First-principles data

## elementary step HCOOH* → CHOH* + O* on Ru(0001) precovered with 1.3 cyclopentadienyl groups per nm², slab cell with a surface area of 1.59 nm²
r²SCAN+rVV10//rev-vdW-DF2 results
remark: the same calculation in rev-vdW-DF2 missed its lab check on clean surfaces' barriers; an adsorbed state may be short-lived
reverse activation barrier from the separately adsorbed products: 1.52 eV

## surface dissociation step H₂(ad) → 2 H(ad) on iridium(211) with a pre-existing oxygen coverage of 9.1 atoms per nm², slab cell with a surface area of 1.09 nm²
r²SCAN+rVV10//rev-vdW-DF2 results
remark: the same calculation in rev-vdW-DF2 missed its lab check on clean surfaces' barriers; the layer rearranges into a lower form than its reference; the layer has a lower arrangement that the search missed; the search may have missed a lower arrangement of the layer; the saddle is mainly another motion than the bond's breaking; the top lies below the separated reactants or products
reverse activation barrier from the separately adsorbed products: 1.08 eV

## the reaction SiCl3* → SiCl2* + Cl* on Ni-terminated δ-Ni2Si(100) (axes b < a < c) precovered with 13.4 Si per nm², 1.05 nm² cell
RPBE//rev-vdW-DF2 results
remark: the surface itself rearranges; the layer rearranges into a higher form than its reference, and a lower one may exist; the barrier may be too high, as the path starts above the reactants' lowest state; the saddle has no imaginary mode on a rigid slab
reverse activation barrier from the separately adsorbed products: 1.29 eV

## reaction H2O* + O* → 2 OH* on Ru/Si-terminated CsCl-type RuSi(110) precovered with 14.4 Si per nm², slab cell with a surface area of 0.97 nm²
optB88-vdW//rev-vdW-DF2 results
remark: the same calculation in rev-vdW-DF2 missed its lab check on clean surfaces' barriers; the surface itself rearranges; an adsorbed state may be short-lived
reverse activation barrier from the separately adsorbed products: 0.54 eV

## SiH₃CH₃* → CH₃* + SiH₃* on acac-precovered (1.9 nm⁻²) Ni/Si-terminated NiSi(111), 1.54 nm² cell, acac: acetylacetonate
RPBE//rev-vdW-DF2 results
remark: only an estimate, as no saddle converged
reverse activation barrier from the separately adsorbed products: 2.49 eV
energy of the transition state relative to the gas-phase reactant: 2.01 eV